RhNbP (Pnma, #62) by MVS -> D(E) averaged from about 0.4 eV below to about 0.4 eV above EF 0.600 states/eV per atom
WVGeSi3 (P4mm, #99), As_Ge, 1-in-4 replacement by SOGGA -> D(E) averaged from about 0.4 eV below to about 0.4 eV above EF 0.302 states/eV per atom
Ti4CSb2P (P-3m1, #164), Ge_Sb, 1-in-8 replacement by DFT (r2SCAN) -> D(E) averaged from about 0.4 eV below to about 0.4 eV above EF 0.601 states/eV per atom
Al3Cu2Ag3 (P3m1, #156), neutral V_Al (next to 6 Ag and 6 Al), supercell of 32 atoms by DFT (r2SCAN) -> D(E) averaged from about 0.4 eV below to about 0.4 eV above EF 0.287 states/eV per atom